ordered Ge0.75Si0.25O2 (space group P2), bismuth incorporated on the germanium sublattice (site 1 of 3), site fraction 1/6 | DFT (PBE) (remark: doubtful) | computed widest gap near the Fermi level 0.952 eV